compound, symmetry, theory, plasma frequency ω_p [eV], rms Fermi velocity ⟨v_F²⟩^(1/2) [×10⁵ m/s], ρ·λ [×10⁻¹⁶ Ω m²], "ħω_p,min [eV]", Drude plasma energy (maximum over directions) [eV], best-axis ρλ [×10⁻¹⁶ Ω m²]
Sn₅Ni₃Ca₂, "Cmc2₁, no. 36", r2SCAN meta-GGA, 3.22, 5.11, 25.6, 1.69, 4.59, 13.1
Ga₄Zn₂Ca₃, "C2/m, no. 12", r2SCAN meta-GGA, 3.95, 6.33, 21.1, 3.49, 4.28, 17.8
InTi₂ZrB, "P4/mmm, no. 123", r2SCAN meta-GGA, 1.22, 2.18, 78.0, 1.21, 1.22, 77.6
Zr₂As₃Se, "P4mm, no. 99", r2SCAN meta-GGA, 4.79, 8.88, 21.8, 1.24, 5.80, 15.1
PdNi₃Y₂As₄, "P4̄m2, no. 115", r2SCAN meta-GGA, 3.90, 5.41, 18.5, 3.04, 4.26, 15.0
AlTiHf, "P6₃/mmc, no. 194", r2SCAN meta-GGA, 3.57, 3.25, 13.0, 3.24, 4.14, 10.5
TaTi₂B₆, "P6/mmm, no. 191", r2SCAN meta-GGA, 6.41, 7.90, 9.68, 6.38, 6.47, 9.45
Ga₃Rh₂NiHf₃, "P6̄2m, no. 189", r2SCAN meta-GGA, 2.55, 3.10, 27.1, 1.39, 3.95, 12.3
AuCu₄Pt₃, "I4/mmm, no. 139", r2SCAN meta-GGA, 5.08, 6.08, 12.9, 4.72, 5.25, 11.9
La2Rh4SnAs3, P-4m2, r2SCAN meta-GGA, 3.42, 3.42, 15.7, 2.69, 3.73, 13.6
In₂IrRh, "P4/mmm, no. 123", r2SCAN meta-GGA, 4.98, 6.07, 14.7, 4.67, 5.13, 13.2
Zn₃Au₂Ag₈, "P1̄, no. 2", r2SCAN meta-GGA, 6.83, 10.8, 11.7, 6.29, 7.52, 9.90
palladium(II) selenide, "P6₃/mmc, no. 194", r2SCAN meta-GGA, 4.85, 5.72, 13.5, 4.18, 5.95, 8.88
Pt₂BaGeSb, "P2₁/m, no. 11", r2SCAN meta-GGA, 4.31, 6.06, 16.9, 2.91, 4.89, 13.0
Sn₂Se₂S, "Cmc2₁, no. 36", r2SCAN+rVV10, 3.97, 5.81, 19.8, 2.67, 5.70, 10.7
Ca6Ga2O, P21/c, r2SCAN meta-GGA, 2.04, 3.26, 42.3, 2.01, 2.09, 40.7
Rh₂Y₃Ge₇, "Cmmm, no. 65", r2SCAN meta-GGA, 4.13, 5.43, 16.9, 2.79, 4.80, 13.2
Pd₃La₂Ge₅, "Ibam, no. 72", r2SCAN meta-GGA, 3.07, 4.30, 25.0, 2.28, 3.62, 19.3
Li4CuPu3S8, R-3m, r2SCAN meta-GGA, 0.88, 0.97, 68.0, 0.75, 0.94, 57.0
RhCo₅La₁₂, "C2/m, no. 12", r2SCAN+rVV10, 2.72, 2.98, 21.4, 2.10, 2.99, 18.3
Zn₂PdNi, "P4/mmm, no. 123", r2SCAN meta-GGA, 6.52, 9.36, 11.2, 5.52, 8.15, 7.14
Sn₂GaIn₂Mg, "Ibam, no. 72", r2SCAN meta-GGA, 5.19, 8.89, 17.6, 3.89, 5.93, 14.1
Zn₆Au₄Y, "P6̄m2, no. 187", r2SCAN meta-GGA, 5.64, 7.62, 12.5, 4.79, 7.04, 8.59
Ag₂NiLa₂, "C2/m, no. 12", r2SCAN meta-GGA, 2.81, 3.61, 24.1, 2.33, 3.30, 17.9